First-principles data

V_O–S complex near the a-La₂O₃/a-SiO₂ interface, at a depth of 0.5 Å in amorphous La₂O₃ from interface 1 / TASK (remark: one site in one model; includes a wider rearrangement of the stack; its depth differs with its charge; the same calculation in HSE06 missed its lab check) / thermodynamic transition level ε(0/-2) relative to the valence band maximum of amorphous La₂O₃: 3.64 eV